r2SCAN gives Sb4PO4I (C2/m, no. 12) a formation energy per atom of -0.81 eV per atom.

PBE gives GaAl2 intermetallic (P-3m1, no. 164) a formation energy per atom of 0.02 eV per atom.

LDA predicts that Mn2CuSSe2 (P3m1) (remark: doubtful: it includes the strain energy of another functional's geometry) has a formation energy per atom of -0.16 eV per atom.

MACE-MPA-0 (machine-learned potential) predicts that AgB4Ge (Pmmm, no. 47) has a formation energy per atom of 0.54 eV per atom.

r²SCAN+D4 gives CuZnO2 (copper zinc oxide) (P3m1, no. 156) (remark: doubtful: it includes the strain energy of another functional's geometry) a formation energy per atom of -1.06 eV per atom.

PBEsol gives Na2KSbI6 (P4/m, no. 83) (remark: doubtful: it includes the strain energy of another functional's geometry) a formation energy per atom of -0.94 eV per atom.

TPSS gives NbNH (Pmn2_1, no. 31) (remark: doubtful: it includes the strain energy of another functional's geometry) a formation energy per atom of -0.48 eV per atom.

r2SCAN gives CaNa4CS (P-6m2, no. 187) (remark: doubtful: it includes the strain energy of another functional's geometry) a formation energy per atom of -0.09 eV per atom.

LDA gives NbMoSe2Te2 (P3m1) (remark: doubtful: it includes the strain energy of another functional's geometry) a formation energy per atom of -0.56 eV per atom.

PBE gives CuMnSb (copper manganese antimonide) (I-4m2, no. 119) (remark: doubtful: it includes the strain energy of another functional's geometry) a formation energy per atom of 0.10 eV per atom.

LDA gives TaZrS4 (tantalum zirconium sulfide) (P-6m2, no. 187) a formation energy per atom of -1.44 eV per atom.

WC gives HfSiN2 (P4/mmm, no. 123) a formation energy per atom of -0.67 eV per atom.